DFT results

Calculations on a Cl atom (bonded to Ti; accepting an H bond from O; one of 4 alike) of intact adsorbed TiCl4 on hydroxylated alpha-phase Al$_2$O$_3$ (0001) with 15.3 × 10¹⁴ bridging OH groups per cm² (θ = 0.73 nm⁻²) with r2SCAN on r2SCAN+rVV10 geometries yield a Bader charge on Cl in the ground state of -0.59 e, a Bader atomic charge q(Cl) in the core-hole final state, hole charge counted of 0.05 e, a screening electrons gained by the adsorbate with the core hole (Bader count, which overstates charge transfer) of 0.19 and a range (max − min) of Cl 2p3/2 shifts over like atoms in the initial-state approximation of 0.38 eV.
With r2SCAN on r2SCAN+rVV10 geometries, we obtain for a Cl atom (bonded to 2 Zn of the surface) of the adsorbed product of the step MoO2Cl* → MoO2* + Cl* (earlier: MoO2Cl2 dissociates at its bond to Cl) on wurtzite (B4) ZnO with a bare (10-10) surface (θ = 0.75 nm⁻²) (remark: the product may have lower forms) a Bader charge on Cl in the ground state of -0.58 e, a Bader atomic charge q(Cl) in the core-hole final state, hole charge counted of 0.08 e and a screening electrons gained by the adsorbate with the core hole (Bader count, which overstates charge transfer) of 0.33.
Calculations on a Cl atom (bonded to Ge of the surface) of reacted SiHCl3 (split into Cl2HSi (on Ge) and Cl (on Ge)) on unpassivated germanium (100) in the p(2×2) tilted-dimer structure (θ = 0.78 nm⁻²) with r2SCAN on r2SCAN+rVV10 geometries (remark: other products may be lower) yield a Bader charge on Cl in the ground state of -0.57 e, a Bader atomic charge q(Cl) in the core-hole final state, hole charge counted of 0.07 e and a screening electrons gained by the adsorbate with the core hole (Bader count, which overstates charge transfer) of 0.29.
Calculations on substitutional Cl on the Cu site at the maximum of the generalized stacking fault energy (GSFE) curve for 1/2[1-10] slip on the (110) plane in Cu (Fm-3m, cubic) with r2SCAN yield a net atomic charge of Cl from Bader analysis, site nearest the fault plane of -0.62 e, a d$_{min}$(Cl–X) at the site nearest the fault plane, X = any neighboring atom of 2.36 Å, a chlorine Bader net charge away from the fault (bulk-like site) of -0.61 e, a shortest interatomic distance to Cl at a site far from the fault of 2.601 Å and a relaxation volume far from the fault of 8.4 Å3.
Calculations on a Cl atom (in Cl3Zr; bonded to Zr, and to Hf of the surface; one of 2 alike) of reacted ZrCl4 (split into Cl3Zr (on Hf and O) and Cl (on Hf)) on (-111)-oriented monoclinic HfO$_2$ after surface hydroxylation (2.3 × 10¹⁴ terminal and 2.3 × 10¹⁴ bridging OH groups/cm²) (θ = 0.76 nm⁻²) with r2SCAN on r2SCAN+rVV10 geometries (remark: other products may be lower) yield a Bader charge on Cl in the ground state of -0.67 e, a Bader atomic charge q(Cl) in the core-hole final state, hole charge counted of 0.04 e, a screening electrons gained by the adsorbate with the core hole (Bader count, which overstates charge transfer) of 0.23 and a range (max − min) of Cl 2p3/2 shifts over like atoms in the initial-state approximation of 0.19 eV.
With r2SCAN on r2SCAN+rVV10 geometries, we obtain for a Cl atom (bonded to Hf; accepting an H bond from O; Cl-Hf 2.41 Å; one of 2 alike) of intact adsorbed HfCl4 on α-cristobalite SiO$_2$ (101) with silanol number α$_{OH}$ = 4.9 nm⁻² (single silanols) (θ = 0.61 nm⁻²) a Bader charge on Cl in the ground state of -0.66 e, a Bader atomic charge q(Cl) in the core-hole final state, hole charge counted of 0.06 e and a screening electrons gained by the adsorbate with the core hole (Bader count, which overstates charge transfer) of 0.10.
With r2SCAN on r2SCAN+rVV10 geometries, we obtain for a Cl atom (in ClSi; bonded to Si) of reacted SiH2Cl2 (split into ClSi (on Ru), 2 × H (on Ru) and Cl (on Al and Ru)) on bare RuAl(110) (coverage 1.00 per nm²) (remark: other products may be lower) a Bader charge on Cl in the ground state of -0.74 e, a Bader atomic charge q(Cl) in the core-hole final state, hole charge counted of -0.08 e and a screening electrons gained by the adsorbate with the core hole (Bader count, which overstates charge transfer) of 0.89.
Calculations on a Cl atom (in Cl2Si; bonded to Si; accepting 2 H bonds from N; one of 2 alike) of the adsorbed product of the step N-H* + N-SiCl3* → (N)2SiCl2* + HCl (earlier: SiCl4 binds at N-H and loses Cl as HCl) on (0001) surface of β-Si$_3$N$_4$ with NH$_2$ and NH coverages of 6.0 and 6.0 nm⁻² (θ = 0.67 nm⁻²) with r2SCAN on r2SCAN+rVV10 geometries (remark: the product may have lower forms) yield a Bader charge on Cl in the ground state of -0.77 e, a Bader atomic charge q(Cl) in the core-hole final state, hole charge counted of -0.03 e, a screening electrons gained by the adsorbate with the core hole (Bader count, which overstates charge transfer) of 0.24 and a range (max − min) of Cl 2p3/2 shifts over like atoms in the initial-state approximation of 0.21 eV.
Calculations on a Cl atom (bonded to Si) of intact adsorbed SiHCl3 on Ir(111), with a quarter layer of O in fcc hollows (2×2) (coverage 0.98 per nm²) with r2SCAN on r2SCAN+rVV10 geometries (remark: partly dissociated, with a bond stretched by over 18%; at best metastable, as a reacted form is lower) yield a Bader charge on Cl in the ground state of -0.70 e, a Bader atomic charge q(Cl) in the core-hole final state, hole charge counted of -0.04 e and a screening electrons gained by the adsorbate with the core hole (Bader count, which overstates charge transfer) of 0.62.
With r2SCAN on r2SCAN+rVV10 geometries, we obtain for a Cl atom (bonded to Si; Cl-Si 2.09 Å) of intact adsorbed Si2Cl6 on bare TiSi$_2$ (001) substrate (C54 phase) (θ = 0.64 nm⁻²) (remark: the thin slab distorts; the surface is metastable, as it has a lower form; partly dissociated, with a bond stretched by over 18%; at best metastable, as a reacted form is lower; a bond of the surface opens) a Bader charge on Cl in the ground state of -0.74 e, a Bader atomic charge q(Cl) in the core-hole final state, hole charge counted of -0.07 e and a screening electrons gained by the adsorbate with the core hole (Bader count, which overstates charge transfer) of 0.71.
Calculations on a Cl atom (in Cl3OW; bonded to W) of reacted WOCl4 (split into Cl3OW (on Ni and Si) and Cl (on Si)) on bare NiSi(010), in the setting Pnma, whose b is the shortest axis (coverage 0.89 per nm²) with r2SCAN on r2SCAN+rVV10 geometries (remark: the thin slab distorts; the surface is metastable, as it has a lower form; other products may be lower) yield a Bader charge on Cl in the ground state of -0.48 e, a Bader atomic charge q(Cl) in the core-hole final state, hole charge counted of 0.03 e and a screening electrons gained by the adsorbate with the core hole (Bader count, which overstates charge transfer) of 0.83.
With r2SCAN on r2SCAN+rVV10 geometries, we obtain for a Cl atom (no bond to the surface; accepting 3 H bonds from N) of reacted HCl (split into Cl (with no bond to the surface) and H (on N)) on AlN(0001), with NH2 on three in four of the top Al atoms and NH3 on the rest (coverage 1.00 per nm²) (remark: the slab has an unscreened polarization field; other products may be lower) a Bader charge on Cl in the ground state of -0.78 e, a Bader atomic charge q(Cl) in the core-hole final state, hole charge counted of 0.04 e and a screening electrons gained by the adsorbate with the core hole (Bader count, which overstates charge transfer) of 0.18.
With r2SCAN on r2SCAN+rVV10 geometries, we obtain for a Cl atom (bonded to Hf; one of 4 alike) of intact adsorbed HfCl4 on dimerized Si(100) (2×1) with a monolayer of F, one on each dimer atom (θ = 0.85 nm⁻²) (remark: at best metastable, as a reacted form is lower) a Bader charge on Cl in the ground state of -0.56 e, a Bader atomic charge q(Cl) in the core-hole final state, hole charge counted of 0.13 e, a screening electrons gained by the adsorbate with the core hole (Bader count, which overstates charge transfer) of 0.09 and a range (max − min) of Cl 2p3/2 shifts over like atoms in the initial-state approximation of 0.35 eV.
Calculations on a Cl atom (bonded to Al of the surface) of reacted HCl (split into Cl (on Al) and H (on Al)) on clean Al(111) (θ = 0.91 nm⁻²) with r2SCAN on r2SCAN+rVV10 geometries (remark: other products may be lower) yield a Bader charge on Cl in the ground state of -0.83 e, a Bader atomic charge q(Cl) in the core-hole final state, hole charge counted of -0.10 e and a screening electrons gained by the adsorbate with the core hole (Bader count, which overstates charge transfer) of 0.27.
Calculations on a Cl atom (in Cl2MoO; bonded to Mo, and to Ru of the surface) of the adsorbed product of the step MoO2Cl2 → MoOCl2* + O* on clean Ru(0001) (θ = 0.99 nm⁻²) with r2SCAN on r2SCAN+rVV10 geometries (remark: the product may have lower forms) yield a Bader charge on Cl in the ground state of -0.49 e, a Bader atomic charge q(Cl) in the core-hole final state, hole charge counted of -0.02 e and a screening electrons gained by the adsorbate with the core hole (Bader count, which overstates charge transfer) of 0.71.
With r2SCAN, we obtain for an excess chlorine atom in a-Ta$_2$N (in one cell, at the most stable site, with nearby atoms Ta 2.51, Ta 2.56, Ta 2.67, Ta 2.68, Ta 2.78, N 2.79 Å away) (remark: a most stable site has a host atom moved to another place, and a lower one may have been missed; a learned potential made the glass) a Cl Bader charge of -0.82 e, an approximate partial atomic volume of chlorine of 15.3 Å3 and a greatest distance moved by a host atom (one of the nitrogen atoms) of 2.44 Å.
With r2SCAN on r2SCAN+rVV10 geometries, we obtain for a Cl atom (bonded to Si and Co of the surface) of reacted InCl3 (split into Cl2In (on Co and Si) and Cl (on Co and Si)) on clean CoSi$_2$(111) with the surface stacking sequence Si/Co/Si (θ = 0.91 nm⁻²) (remark: other products may be lower) a Bader charge on Cl in the ground state of -0.67 e, a Bader atomic charge q(Cl) in the core-hole final state, hole charge counted of -0.09 e and a screening electrons gained by the adsorbate with the core hole (Bader count, which overstates charge transfer) of 0.48.
Calculations on a Cl atom (in Cl2HSi; bonded to Si, and to Ta of the surface; one of 2 alike) of reacted SiHCl3 (split into Cl2HSi (on Ta) and Cl (on Ta)) on distorted cubic TaN(100) without adsorbates (θ = 0.65 nm⁻²) with r2SCAN on r2SCAN+rVV10 geometries (remark: the thin slab distorts; the surface is metastable, as it has a lower form; other products may be lower) yield a Bader charge on Cl in the ground state of -0.74 e, a Bader atomic charge q(Cl) in the core-hole final state, hole charge counted of -0.09 e and a screening electrons gained by the adsorbate with the core hole (Bader count, which overstates charge transfer) of 0.54.
Calculations on a Cl atom (in Cl3Si; bonded to Si, and to Mo of the surface) of the adsorbed product of the step SiCl4 → SiCl3* + Cl* on bare Mo(110) (coverage 0.89 per nm²) with r2SCAN on r2SCAN+rVV10 geometries (remark: the product may have lower forms) yield a Bader charge on Cl in the ground state of -0.73 e, a Bader atomic charge q(Cl) in the core-hole final state, hole charge counted of -0.11 e and a screening electrons gained by the adsorbate with the core hole (Bader count, which overstates charge transfer) of 0.64.
With r2SCAN on r2SCAN+rVV10 geometries, we obtain for a Cl atom (in Cl2HMoO; bonded to Mo; one of 2 alike) of reacted MoO2Cl2 (split into Cl2HMoO (with H from the slab, on Ge) and O (on Si)) on Si0.5Ge0.5(100)-(2×1), with one H on each dimer atom (coverage 0.82 per nm²) (remark: one random arrangement of the alloy; other products may be lower) a Bader charge on Cl in the ground state of -0.49 e and a range (max − min) of Cl 2p3/2 shifts over like atoms in the initial-state approximation of 0.05 eV.
Calculations on a Cl atom (bonded to Nb; Cl-Nb 2.32 Å; one of 2 alike) of gaseous niobium pentachloride (NbCl5) (isolated molecular species) with r2SCAN on r2SCAN+rVV10 geometries yield a Bader charge on Cl in the ground state of -0.50 e and a Bader atomic charge q(Cl) in the core-hole final state, hole charge counted of 0.10 e.
With r2SCAN on r2SCAN+rVV10 geometries, we obtain for a Cl atom (bonded to Ti, and to Zn of the surface) of intact adsorbed TiCl4 on bare amorphous InGaZnO4 (coverage 0.86 per nm²) (remark: one small patch, and a learned potential made the glass) a Bader charge on Cl in the ground state of -0.60 e, a Bader atomic charge q(Cl) in the core-hole final state, hole charge counted of 0.05 e and a screening electrons gained by the adsorbate with the core hole (Bader count, which overstates charge transfer) of 0.28.
Calculations on a Cl atom (bonded to B; accepting an H bond from O; one of 3 alike) of intact adsorbed BCl3 on TiN(111), with a full layer of O in the places of the next N, and H on one O in three (coverage 1.08 per nm²) with r2SCAN on r2SCAN+rVV10 geometries (remark: an idealized termination) yield a Bader charge on Cl in the ground state of -0.68 e, a Bader atomic charge q(Cl) in the core-hole final state, hole charge counted of 0.02 e and a screening electrons gained by the adsorbate with the core hole (Bader count, which overstates charge transfer) of 0.27.
Calculations on a Cl atom (bonded to Zr, and to Al of the surface; one of 4 alike) of intact adsorbed ZrCl4 on clean NiAl(110) surface (θ = 1.08 nm⁻²) with r2SCAN on r2SCAN+rVV10 geometries yield a Bader charge on Cl in the ground state of -0.73 e, a Bader atomic charge q(Cl) in the core-hole final state, hole charge counted of -0.07 e and a screening electrons gained by the adsorbate with the core hole (Bader count, which overstates charge transfer) of 0.54.